First-principles data

| formula | case | theory | remark | outward kinetic energy left to the Br once it has escaped (estimated after a recoil of 6.37 eV) [eV] |
|---|---|---|---|---|
| hydroxylated monoclinic HfO2(001), with 7.6 bridging OH per nm², then modified (OH replaced by Br: 3.8 per nm²) | recoil ejection of Br from the surface, kick along the outward normal to the Br atom, which has 2 Br-Hf bonds to the surface and lies 0.87 Å below the highest atom, 1.06 nm² cell at 0 K | r2SCAN molecular dynamics | not checked against measurements; the fragment may still share charge with the slab where its flight was stopped | 0.30 |